Calculated properties

Calculations on Fe1 Pd12 Pt3 (P4/mmm, No. 123) (with the lattice vectors of FePt3Ni12) with PBEsol (remark: doubtful) yield a magnetic moment per atom of 0.26 μ_B/atom.

With AM05, we obtain for Al3 Rh5 (Cmmm, No. 65) a DOS near EF (about ±0.2 eV) of 0.678 states/eV per atom.

Calculations on Fe5 Ni3 Pt1 Zn1 (P4mm, No. 99) with PET-OMat-S (machine-learned potential) yield a formation enthalpy of -0.06 eV per atom.

With DD-RSH-CAM, we obtain for RbCdInI4Br2 (C2) (-0.75% biaxial strain in the (001) plane) a calculated bandgap energy of 4.06 eV.

Calculations on Au1 Ca2 Cl1 O2 (R-3m, No. 166) (biaxially strained by +1% in the (0001) plane) with HSE06 yield a mean atomic volume of 19.3 A^3/atom.

With BLYP, we obtain for F7 Ga1 Rb1 Sc1 (Imma, No. 74) (remark: doubtful: it includes the strain energy of another functional's geometry) a relative energy E_rel (reference: Amm2 ordering) of -6.497 meV per atom.

With LDA, we obtain for Ga1 Ni1 Ta1 (Cmcm, No. 63) a DOS near EF (about ±0.2 eV) of 0.440 states/eV per atom.

Calculations on Al5 Co4 Ta1 (P4/mmm, No. 123) with AM05 yield a DOS near EF (about ±0.2 eV) of 0.494 states/eV per atom.

With PET-OMAD-S (machine-learned potential), we obtain for Cu1 La3 Se7 Sn1 (P6_3, No. 173) (ε_biax = +2% in the (0001) plane, all other strains zero) a strain energy per atom of 6.550 meV per atom and a half-trace of the in-plane stress tensor (compression negative) of 1.946 GPa.

Calculations on O3 Si1 Zn1 (Amm2, No. 38) (with the lattice vectors of ZnGeO3) with PBEsol yield a mean nearest-neighbor separation of 1.740 Å and a mean distance between the silicon site and the 4 closest atoms of 1.690 Å.

With PET-OMat-S (machine-learned potential), we obtain for N5 Nb4 Ti1 (C2/m, No. 12) a B0 of 273 GPa.

Calculations on C3 Si4 Sn7 (R3m, No. 160) with PBEsol yield a DOS near EF (about ±0.4 eV) of 0.301 states/eV per atom.